- W2Cu5Pt7Au2 (space group I-42m, tetragonal): DFT-PBEsol density of states N(E) averaged over approximately EF ± 0.4 eV 0.641 states/eV per atom
- Cu5Pt7 (space group P3m1), on the lattice of Cu5Co7: DFT-PBEsol density of states N(E) averaged over approximately EF ± 0.4 eV 0.561 states/eV per atom
- ordered BaMg2Zn0.5Cd0.5Au (space group P4mm, tetragonal): r2SCAN+rVV10 (remark: doubtful) density of states N(E) averaged over approximately EF ± 0.4 eV 0.559 states/eV per atom
- La3TiAl2O9 (space group P-3m1, trigonal), -1.5% isotropic strain within the (11-20) plane: DFT-r2SCAN density of states N(E) averaged over approximately EF ± 0.4 eV 0.148 states/eV per atom, spin polarisation near the Fermi level 76.00 %, maximum spin magnetic moment on a single atom 0.707 Bohr magnetons, ΔE vs. the undeformed cell 0.927 meV per atom, mean biaxial stress (tension positive) -5.528 GPa